{"compound": "LaRhZnGe2", "space_group": "I-4m2", "method": "DFT-r2SCAN", "g(E_F) [per eV per atom]": 0.46}